DFT results

AlN (aluminum nitride) (P6<sub>3</sub>mc), periodically ordered alloy containing 1 Ga_Al per 2 Al lattice sites, wurtzite-type, uncharged AlGaN<sub>2</sub> cell in space group P3m1 with full (0001) monolayers of Ga by r²SCAN (remark: good to about 1 Å³) → volume change per Ga atom (from the pure host) 2.1 Å³